According to DD-PBE0 on HSE06 geometries, Al on Ga's site next to Be on Ga's site in beta-Ga2O3 (space group C2/m) (charge +1, spin 1, on the Ga site with 4 O at a mean 1.84 Å and the Ga site with 6 O at a mean 2.00 Å, about C1 symmetry, nucleus: Ga with 4 O at 1.81 to 1.93 Å, 3.37 Å from the atom with the most spin) has a net spin on the atom (in its Voronoi cell) of -0.007 electrons.

According to DFT (r2SCAN), Hf on Rh's site in RhSi (space group Pnma) (rich limits set by the pure elements or spontaneous vacancies, ignoring other compounds) (remark: not checked against measurements; may not be converged with the cell's size) has a solution energy (Rh-rich, Hf from bulk Hf) of 1.58 eV and a solution energy (Si-rich, Hf from bulk Hf) of -0.12 eV.